At the r2SCAN+rVV10 with HSE06 band edges level, N at the S position in Na2CeSb2S6 [C2/m, no. 12] (Wyckoff site 8j, x = 0.24, y = 0.17, z = 0.73, optimal growth conditions for forming the defect) (remark: further charges may be stable) shows a formation energy for EF in the middle of the band gap of 2.76 eV.